First-principles data

Task: estimate the hybrid DFT (HSE06) result for As on Hf's site in monoclinic HfO2 [P21/c] (net spin 0 μB at charge -3 and 1 μB at charge -4) (remark: one charge is never the lowest (negative U); the same atoms are lower as another defect; it has rearranged away from the named sites).
Answer: generalized coordinate change ΔQ, charge states -3/-4 12.00 amu^½ Å and largest atomic displacement between the -3 and -4 charge states 1.30 Å

Q: What does HISS give for Y on Si's site in diamond cubic Si [Fd-3m] (net spin 0 μB at charge +1 and 1 μB at charge 0)?
A: The generalized coordinate change ΔQ, charge states +1/0 is 7.44 amu^½ Å and the largest atomic displacement between the +1 and 0 charge states is 0.64 Å.

Q: What does DFT (r2SCAN) give for Pt in an interstitial position in low quartz (silicon(IV) oxide) (spin-polarized, total moment 0 μB at charge state +2 and 1 μB at charge state +1)?
A: The generalized coordinate change ΔQ, charge states +2/+1 is 6.24 amu^½ Å and the largest atomic displacement between the +2 and +1 charge states is 0.43 Å.

Q: What does HISS give for Ag on Si's site in beta-Si3N4 [P63/m] (net spin 2 μB at charge -1 and 1 μB at charge -2)?
A: The generalized coordinate change ΔQ, charge states -1/-2 is 1.45 amu^½ Å and the largest atomic displacement between the -1 and -2 charge states is 0.10 Å.

Task: estimate the DD-r2SCAN result for C-site F complexed with the Si vacancy in 4H-carborundum (hexagonal (h) C site and quasicubic (k) Si site, spin moment 0 μB (q = -1) and 1 μB (q = -2), metastable at q = -2).
Answer: generalized coordinate change ΔQ, charge states -1/-2 1.74 amu^½ Å and largest atomic displacement between the -1 and -2 charge states 0.34 Å

Q: What does DFT (r2SCAN) give for Ga-site Si complexed with the N vacancy in wurtzite gallium mononitride [P63mc, No. 186] (total magnetic moment 1 μB for q = +3 and 0 μB for q = +2, metastable configuration at q = +2) (remark: one charge is never the lowest (negative U); the pair isn't bound at some charges; one charge would lose its carrier to a band)?
A: The generalized coordinate change ΔQ, charge states +3/+2 is 3.52 amu^½ Å and the largest atomic displacement between the +3 and +2 charge states is 0.23 Å.